DFT-PBEsol run on Bi-substituted SrHfO3 perovskite (2 Bi replacing Sr, 1 Sr vacancy, 8-f.u. cell), most stable of the arrangements considered, mechanically free, symmetry Pm, pseudocubic a, b, c from shortest to longest (remark: not checked against measurements; includes local shifts around the defects) finished: average a-axis polar displacement of hafnium atoms = 0.000 Å, site-averaged Hf polar displacement δb = 0.020 Å, site-averaged Hf polar displacement δc = 0.040 Å